Computed values

| Formula | Symmetry | System | Method | Remark | Result |
|---|---|---|---|---|---|
| InGaZnO₄ in the amorphous state | - | Zn atom (bonded to 4 O; 3.07 Å from the defect) at an O vacancy holding two H (charge +2; as one H on metal and a hydroxyl; the missing O was bonded to 1 In and 2 Ga; nearest metals Ga at 1.9 Å, Ga at 2.1 Å, In at 2.3 Å, Zn at 2.9 Å and Zn at 3.1 Å) | r2SCAN | not checked against measurements; a learned potential made the glass; includes a lasting rearrangement of the glass; without the cell's charged background, about 0.2 eV higher per unit of positive charge; with the core hole its sign may differ | Zn 1s binding energy shift without final-state effects, relative to the Zn average in the defect-free film 0.22 eV; ΔEB(Zn 1s, initial state) with respect to the same site in the defect-free cell 0.16 eV |
| alpha-quartz SiO2 | P3221 | Zr on Si's site, in its lowest form at each charge | r2SCAN | not checked against measurements | lowest principal elastic dipole moment at charge 0 (positive sign: defect expands the lattice) 0.3 eV; intermediate principal elastic dipole component, charge 0 (sign convention: positive = expansive) 5.2 eV; maximum eigenvalue of the elastic dipole tensor Pij for q = 0 (positive = expansive) 10.3 eV |